DFT results

We ran Ziman's formula (on r2SCAN's electron-phonon coupling, with PBEsol's spin-orbit correction) on Ta4W3Ru in #47 and found that its phonon-limited TCR at 300 K (r2SCAN, including any SOC correction) is 0.365 % per K.
When Y3Te2Se2 in #12 is calculated with Ziman's formula (on r2SCAN's electron-phonon coupling, with PBEsol's spin-orbit correction), the phonon-limited TCR at 300 K (r2SCAN, including any SOC correction) is 0.353 % per K.
When Ta5SeS in #107 (spin-orbit: if heavy) is calculated with Ziman's formula (on r2SCAN's electron-phonon coupling, with PBEsol's spin-orbit correction), the phonon-limited TCR at 300 K (r2SCAN, including any SOC correction) is 0.355 % per K.
When KSn4Se8 in R-3m is calculated with Ziman's formula (on r2SCAN's electron-phonon coupling, with PBEsol's spin-orbit correction), the phonon-limited TCR at 300 K (r2SCAN, including any SOC correction) is 0.348 % per K.
We ran Ziman's formula (on r2SCAN's electron-phonon coupling, with PBEsol's spin-orbit correction) on Hf2NbTe2 in #139 and found that its phonon-limited TCR at 300 K (r2SCAN, including any SOC correction) is 0.354 % per K.
When Hf2MoIn in #123 is calculated with Ziman's formula (on r2SCAN's electron-phonon coupling, with PBEsol's spin-orbit correction), the phonon-limited TCR at 300 K (r2SCAN, including any SOC correction) is 0.354 % per K.
When CuSb3 in #166 is calculated with Ziman's formula (on r2SCAN's electron-phonon coupling, with PBEsol's spin-orbit correction), the phonon-limited TCR at 300 K (r2SCAN, including any SOC correction) is 0.341 % per K.
We ran Ziman's formula (on r2SCAN's electron-phonon coupling, with PBEsol's spin-orbit correction) on BiTeSe4 in #10 and found that its phonon-limited TCR at 300 K (r2SCAN, including any SOC correction) is 0.341 % per K.